Simulation summary

tetragonal Ru$_{2}$HfAl (P4/mmm) | DFT-r2SCAN | real part of the dielectric constant at a wavelength of 633 nm: 9.3 | ε$_{2}$ at 633 nm: 10
ScHfRuAl (P4mm) | DFT-r2SCAN | average interband contribution to Im(ε) in the 800–2500 nm range: 27